At the r2SCAN level, zirconium nitride (Zr₅N₆) (space group P6₃/mcm, no. 193) shows a crystallographic density Dx of 6.30 g cm⁻³, a ΔE vs. competing phases of 106 meV atom⁻¹, a cohesive energy of 6.96 eV/atom and a DOS(EF) of 0.19 per eV per atom.

At the r2SCAN level, intermetallic WMo₂ (space group Fmmm, no. 69) shows a crystallographic density Dx of 13.21 g cm⁻³, a ΔE vs. competing phases of 6 meV atom⁻¹, a cohesive energy of 6.41 eV/atom and a DOS(EF) of 0.48 per eV per atom.

According to r2SCAN, Ge7CF32 (space group I-43m) has a crystallographic density Dx of 2.97 g cm⁻³, a ΔE vs. competing phases of 4 meV atom⁻¹ and a cohesive energy of 3.98 eV/atom.

According to r2SCAN, Hf₃GeN₂ (space group P6₃/mmc, no. 194) has a crystallographic density Dx of 12.66 g cm⁻³, a ΔE vs. competing phases of 97 meV atom⁻¹, a cohesive energy of 6.84 eV/atom and a DOS(EF) of 0.28 per eV per atom.

According to r2SCAN, intermetallic Fe₅₃Bi (space group R32, no. 155) has a crystallographic density Dx of 7.82 g cm⁻³, a ΔE vs. competing phases of 161 meV atom⁻¹, a cohesive energy of 4.46 eV/atom and a DOS(EF) of 0.55 per eV per atom.

At the r2SCAN level, Lu17Al6HfO36 (space group P1) shows a crystallographic density Dx of 8.75 g cm⁻³, a ΔE vs. competing phases of 60 meV atom⁻¹ and a cohesive energy of 7.06 eV/atom.

At the r2SCAN level, CaLa2Ni6 (space group P6/mmm) shows a crystallographic density Dx of 6.63 g cm⁻³, a ΔE vs. competing phases of 45 meV atom⁻¹, a cohesive energy of 4.40 eV/atom and a DOS(EF) of 0.37 per eV per atom.

According to HSE06, terbium gallium oxide (Tb₃GaO₆) (space group Cmc2₁, no. 36) has a crystallographic density Dx of 7.94 g cm⁻³ and a ΔE vs. competing phases of -2 meV atom⁻¹.

Measurements on Cr2UO6 (phase not stated) find a density of 7.31 g/cm³ (calculated from X-ray cell, powder X-ray diffraction). According to r²SCAN+U, chromium uranium oxide (Cr₂UO₆) (space group P-31m, no. 162) has a crystallographic density Dx of 7.25 g cm⁻³ and a ΔE vs. competing phases of -17 meV atom⁻¹.

At the r²SCAN+rVV10 level, Pt2Bi5 (space group C2/c) shows a crystallographic density Dx of 12.62 g cm⁻³, a ΔE vs. competing phases of 53 meV atom⁻¹, a cohesive energy of 3.75 eV/atom and a DOS(EF) of 0.45 per eV per atom.

At the r2SCAN level, Cu₂InBSe₄ (space group I-4, no. 82) shows a crystallographic density Dx of 5.73 g cm⁻³, a ΔE vs. competing phases of 51 meV atom⁻¹ and a cohesive energy of 3.66 eV/atom.

According to r2SCAN, Sc₂Ge₂O₇ (scandium digermanate) (space group P2₁/c, no. 14) has a crystallographic density Dx of 4.22 g cm⁻³, a ΔE vs. competing phases of 79 meV atom⁻¹ and a cohesive energy of 5.94 eV/atom.

At the r²SCAN+U level, orthorhombic Gd₂TiO₅ shows a crystallographic density Dx of 6.59 g cm⁻³ and a ΔE vs. competing phases of -25 meV atom⁻¹.

At the r²SCAN+U level, strontium copper iron oxide (Sr₄CuFe₃O₁₂) (space group P4/mmm, no. 123) shows a crystallographic density Dx of 5.66 g cm⁻³, a ΔE vs. competing phases of 41 meV atom⁻¹ and a DOS(EF) of 0.28 per eV per atom.

At the r2SCAN level, RbAlO2 (space group I-42d) shows a crystallographic density Dx of 3.88 g cm⁻³, a ΔE vs. competing phases of -159 meV atom⁻¹ and a cohesive energy of 5.29 eV/atom.

At the r2SCAN level, yttrium tin carbide (Y₄Sn₂C) (space group I4/mmm, no. 139) shows a crystallographic density Dx of 5.49 g cm⁻³, a ΔE vs. competing phases of -13 meV atom⁻¹, a cohesive energy of 5.21 eV/atom and a DOS(EF) of 0.07 per eV per atom.

According to r2SCAN, intermetallic Ti₄Co₃Ni₉ (space group P-6m2, no. 187) has a crystallographic density Dx of 8.14 g cm⁻³, a ΔE vs. competing phases of 23 meV atom⁻¹, a cohesive energy of 5.05 eV/atom and a DOS(EF) of 0.33 per eV per atom.

At the r²SCAN+rVV10 level, Cu2CdSnSe3S (space group Cm) shows a crystallographic density Dx of 5.58 g cm⁻³, a ΔE vs. competing phases of 14 meV atom⁻¹ and a cohesive energy of 3.49 eV/atom.

At the r2SCAN level, Rh₆CdSi₃As (space group P-6m2, no. 187) shows a crystallographic density Dx of 9.32 g cm⁻³, a ΔE vs. competing phases of 51 meV atom⁻¹, a cohesive energy of 5.27 eV/atom and a DOS(EF) of 0.34 per eV per atom.

At the r²SCAN+rVV10 level, CaCdSi₂P₄ (space group I-4, no. 82) shows a crystallographic density Dx of 3.21 g cm⁻³, a ΔE vs. competing phases of 80 meV atom⁻¹ and a cohesive energy of 3.89 eV/atom.

At the r²SCAN+rVV10 level, ZnC₄H₂O₄·2H₂O (space group P2₁/c, no. 14) shows a crystallographic density Dx of 2.42 g cm⁻³, a ΔE vs. competing phases of 121 meV atom⁻¹ and a cohesive energy of 4.66 eV/atom.

According to r2SCAN, Hf7Ir(P2O7)8 (space group P1) has a crystallographic density Dx of 4.14 g cm⁻³, a ΔE vs. competing phases of 8 meV atom⁻¹ and a cohesive energy of 6.06 eV/atom.

According to r2SCAN, neodymium vanadium germanide (NdVGe₃) (space group P6₃/mmc, no. 194) has a crystallographic density Dx of 7.14 g cm⁻³, a ΔE vs. competing phases of -3 meV atom⁻¹ and a DOS(EF) of 0.15 per eV per atom.

According to r2SCAN, lithium scandium sulfide (Li₃Sc₅S₈) (space group R-3m, no. 166) has a crystallographic density Dx of 2.96 g cm⁻³, a ΔE vs. competing phases of -5 meV atom⁻¹, a cohesive energy of 5.10 eV/atom and a DOS(EF) of 0.25 per eV per atom.